First-principles data

formula & space group & system & theory & remark & result \\
\hline
tetragonal GeO2 & - & Si_Ge–V_Ge center, charge -2, spin 1, about C1 symmetry, nucleus: O with 1 Si at 1.80 Å and 1 Ge at 1.93 Å, 4.16 Å from the atom with the most spin & DD-PBE0 on HSE06 geometries & - & a_iso(¹⁷O) -29.0 MHz; axial component of the ¹⁷O hyperfine tensor, (A∥ − A_iso)/2 -65.4 MHz; spin-up minus spin-down electron count in the atom's Voronoi cell 0.852 electrons \\
Al3Cu2 & P-3m1 & free-standing 0.41 nm thick (11-20) film, 2 atomic layers, 300 K, current along [1-100] & RPBE on rescaled r2SCAN geometries & not checked against measurements & ballistic-limit G/W 4.01 G₀/nm; ballistic conductance normalised to cross-sectional area 0.744 ×10¹⁵ S/m²; ballistic conductance per area normalized to the bulk value 1.20; bulk-normalized conductivity (CRTA, same τ as bulk) 1.03 \\
otherwise clean GaAs(111)A (2×2) & - & reaction H2(g) + CH3* → H* + CH4(g) (exchange with a surface group; the molecule's H atom bonds to the surface group's C atom, and the rest of the molecule stays on the surface) at a surface Ga atom, a neighbouring As bears H, 1.66 nm² cell & rev-vdW-DF2//r2SCAN+rVV10 & not checked against measurements & E_a (relative to the adsorbed state) 1.45 eV; E_TS − E(separated reactants) 1.40 eV; barrier for the back reaction of the adsorbed products 1.82 eV; overall energy barrier including desorption (largest rise from any state to a later one) 1.45 eV \\
MoOBr* dissociation to MoBr* and O* on Mo/Si-terminated t-MoSi2(110) & - & - & rev-vdW-DF2 & this method missed its lab check; the saddle has no imaginary mode on a rigid slab & activation energy from the adsorbed reactant 1.27 eV \\
amorphous In-Ga-O with In:Ga = 1:2 & - & O atom (bonded to 1 In and 2 Ga; 3.00 Å from the defect) at interstitial H (charge -1; as a hydroxyl; nearest metals Ga at 2.5 Å, In at 2.7 Å, Ga at 2.8 Å, Ga at 3.0 Å and In at 3.1 Å) & LAK on r2SCAN geometries & such values missed their lab check; a learned potential made the glass; metals trap two of the electrons, and in HSE06 such forms are almost never as stable as charge +1 & ¹⁷O C_Q 4.90 MHz \\
TaN & P-6m2 & dissolved Pd, rich limits set by the pure elements or spontaneous vacancies, ignoring other compounds & PBEsol on r2SCAN geometries & not checked against measurements & activation energy for interstitial diffusion at equilibrium under Ta-rich conditions, referenced to the most stable site 10.18 eV; activation energy for interstitial diffusion at equilibrium under N-rich conditions, referenced to the most stable site 12.85 eV \\
pre-reaction complex for the gas-phase abstraction reaction Pt(CH3)2(CO)2 + CH3 → Pt(CH2)(CH3)(CO)2 + CH4 & - & doublet & PW6B95-D3(BJ)//ωB97X-D3(BJ) & not checked against measurements & ΔH(298 K) relative to separated reactants -17.9 kJ/mol \\
hydroxylated monoclinic HfO2(-111) with 2.3 terminal OH and 2.3 bridging OH per nm² & - & one impact of a neutral 25 eV Ar atom, incident along the normal, aimed at a point 0.1 Å from the highest Hf atom, on a line that passes 1.78 Å from O 0.7 Å below the top and 0.10 Å from Hf 1.7 Å below the top, slab at 0 K, depths below the host's highest atom, negative above it & r2SCAN molecular dynamics & the total energy wasn't well conserved; one trajectory, not a mean & ΔE_pot at 1.2 fs -0.03 eV; ΔE_pot at 7.1 fs -0.04 eV; ΔE_pot at 13 fs 0.10 eV; ΔE_pot at 18.9 fs 1.13 eV; ΔE_pot at 26.2 fs 11.03 eV; ΔE_pot at 30.2 fs 20.35 eV \\
reaction Rh(C2H4)2(acac)* + O* → Rh(C2H4)2* + CH3C(O)2CHC(CH3)O* on Rh(100) & - & acac: acetylacetonate & optB88-vdW//rev-vdW-DF2 & this method puts whole depositions too far uphill & reaction energy E_rxn, non-interacting separate adsorbates -0.14 eV \\
Ni-segregated Mo(110)/wz-AlN(000-1) coincidence interface, N-terminated & - & one solute atom per 0.84 nm², matched at 6:5 surface cells, rotated by 19.5°, AlN strained by 1.4% and -0.6% & RPBE & the same calculation in r2SCAN missed its lab check; an idealized interface, with no sites tried inside the AlN; includes a transfer of charge that parted faces wouldn't have & change in Griffith work of interfacial separation per solute atom (Rice-Wang, negative if embrittling), solute on the AlN fracture surface -0.61 eV \\
α-cristobalite SiO2(101) with OSi(CH3)3 and OH surface densities of 2.4 and 2.4 nm⁻², respectively & - & band of the O-H stretch of OH bonded to Si (2 modes per cell) at the reacting site before the step O-H* + HfCl4 → O-HfCl3* + HCl, 1.6 nm² cell & rev-vdW-DF2 & one of several forms of this termination & mean bond distance of the stretching bonds 0.974 Å \\
MgO & Fm-3m & Ge on Mg's site, charge +1, spin 1/2, about Oh symmetry, nucleus: Mg with 6 O at 2.07 to 2.13 Å, 3.01 Å from the atom with the most spin, mean of 12 alike & PBEsol on HSE06 geometries & this charge is never the stable one & ²⁵Mg quadrupolar coupling constant C_Q -1.19 MHz; spin-up minus spin-down electron count in the atom's Voronoi cell 0.000 electrons \\